| crystal | symmetry | case | theory | vacuum work function [eV] |
|---|---|---|---|---|
| Cd1 Cu2 Sn1 Te4(110) surface | #121 | outermost layer CdSnTe₂, subsurface Cu₂Te₂ | r²SCAN+rVV10 | 5.13 |
| Te1 V3(110) surface | #223 | outermost layer Te, subsurface V | r2SCAN | 4.12 |